First-principles data

| compound | space group | system | method | remark | result |
|---|---|---|---|---|---|
| Ca2Au2Pb | P4/mbm | As_Pb center, 1 in every 6 substituted | revPBE+D3(BJ) | doubtful: it includes the strain energy of another functional's geometry | substitutional energy -0.1 eV |
| Si2CGe | P-4m2 | neutral C_i center, 32 atoms per supercell | PBE | - | maximum displacement of a host atom from its unrelaxed position 0.679 angstrom |
| CdAl2 | Immm | - | PBEsol | - | mean atomic volume 18 Å^3/atom |
| ordered Hf0.5Ti0.5N | C2/m | - | PBE | doubtful: it includes the strain energy of another functional's geometry | ΔEf -1.8 eV atom⁻¹ |
| TlGa3Ge4Te4 | Cm | isolated sheet, 1 ML | PBE+D3(BJ) | - | hole effective mass (harmonic mean over directions) 0.214 m_e |
| BaSrTiPbO6 | Cm | - | SCAN | doubtful: it includes the strain energy of another functional's geometry | alloy formation enthalpy from the Imm2 parent compounds BaSrPb2O6 and BaSrTi2O6 19.84 meV/atom |
| Si4Ge3C | P-43m | N substituting for Ge, 1 in 12 | PBE | doubtful: it includes the strain energy of another functional's geometry | substitutional energy 0.4 eV |
| silver (Ag) | Fm-3m | neutral O_i center, pure-element reservoirs, 27-atom supercell | r2SCAN | - | formation enthalpy 0.3 eV |